Compound	System	Method	Remark	Mean harmonic wavenumber weighted by IR intensity [cm-1]
α-cristobalite SiO2(101) with 4.9 single silanols per nm²	band of the rock of CH3 bonded to Si (the higher in wavenumber of 2 such; 4 modes per cell) at the reacting site after the step O-H* + SiMe3(NC4H8) → O-SiMe2(NC4H8)* + CH4, 1.6 nm² cell	PBEsol	such values missed their lab check in r2SCAN+rVV10; the product may have lower forms	821